| formula | space group | case | functional | specific surface energy [J m-2] |
|---|---|---|---|---|
| DyThAsS2 | Pnma | (100) surface | DFT-r2SCAN | 0.56 |
| cubic AsMgPt | F-43m | (331) slab | DFT-r2SCAN | 0.93 |
| tetragonal TaO2F (tantalum dioxyfluoride) | P4/mmm | (102) slab | r2SCAN+rVV10 | 0.80 |
| cubic Th (thorium) | Im-3m | (211) slab | DFT-r2SCAN | 1.06 |